Calculated properties

* Cu3V2O9(O2) (space group C2/m), (100) surface, ending in O over 2 O and O, from the bulk band edges: r²SCAN valence band maximum below the vacuum level 7.62 eV
* SiAs4Se8(311) surface (space group F-43m), As-terminated, with a half-occupied layer of Se and As beneath, from the bulk band edges: r2SCAN+rVV10 valence band maximum below the vacuum level 5.09 eV
* AgCuInGaTe4(101) surface (space group I-4), Te-terminated, with Ga beneath, from the bulk band edges: r2SCAN+rVV10 valence band maximum below the vacuum level 5.03 eV
* CdZnTe2 (space group I-42d), (101) surface, ending in half a plane of Te over Zn, from the bulk band edges: r2SCAN+rVV10 valence band maximum below the vacuum level 5.87 eV
* Al2WO6(001) surface (space group P4_2/mnm), AlO2-terminated, with WO2 beneath, from the bulk band edges: HSE06 valence band maximum below the vacuum level 6.34 eV
* Y3CuO6(1-10) surface (space group P-1), O-terminated, with O and O beneath, from the bulk band edges: HSE06 valence band maximum below the vacuum level 7.00 eV
* Mg3SeS2(001) surface (space group Immm), terminated by a half-occupied layer of MgSe, with S beneath, from the bulk band edges: HSE06 valence band maximum below the vacuum level 5.88 eV
* neodymium orthoborate (NdBO3) (space group Pnma), (001) surface plane, O-terminated, with Nd beneath, from the bulk band edges: HSE06 (remark: 4f levels left out) valence band maximum below the vacuum level 6.08 eV
* double perovskite strontium copper tungstate(001) surface, CuWO4-terminated, with O beneath, from the bulk band edges: HSE06 valence band maximum below the vacuum level 6.90 eV
* beta-selenium dioxide(100) surface (space group Pmc2_1), terminated by a half-occupied layer of SeO, with O beneath, from the bulk band edges: r2SCAN+rVV10 valence band maximum below the vacuum level 7.36 eV
* YBi2ScO6(11-20) surface (space group R3), O-terminated, with O and O beneath, from the bulk band edges: HSE06 valence band maximum below the vacuum level 6.98 eV
* Na2Pd3O4(001) surface (space group Immm), Na-terminated, with 2 O beneath, from the bulk band edges: r²SCAN (remark: The ionisation energy lies outside the usual range, so it may be wrong) valence band maximum below the vacuum level 1.73 eV
* Sr2Hf3O8(110) surface (space group C2/m), O-terminated, with O and Sr beneath, from the bulk band edges: HSE06 valence band maximum below the vacuum level 6.88 eV
* BaYCuTe3(130) surface (space group Cmcm), Cu-terminated, with Ba beneath, from the bulk band edges: HSE06 valence band maximum below the vacuum level 4.32 eV
* tungsten trioxide (WO3) (space group Pbcm), (010) surface plane, O-terminated, with W beneath, from the bulk band edges: r²SCAN valence band maximum below the vacuum level 8.06 eV
* TlSmSe2(0001) surface (space group R-3m), terminated by a half-occupied layer of Tl, with Se beneath, from the bulk band edges: HSE06 (remark: 4f levels left out) valence band maximum below the vacuum level 3.87 eV